Calculated properties

O vacancy near the interface of SiO2 on both polar faces of 4H-SiC, 3.5 Å into the amorphous SiO2 from interface 1, the Si face, (0001), of 4H-SiC against SiO2, total charge 0, reaction: Si-Si + a free H atom → Si• + H-Si, or a bridge of H by HSE06 + transition-state theory with a kT/h prefactor (remark: one path at one site in one model; the products have a lower arrangement; not checked against measurements) => log10 of the reverse-reaction rate per second with zero-point vibrational energy correction, 125 °C -11.4, log10 of the reverse-reaction rate per second with zero-point vibrational energy correction, 400 °C -1.2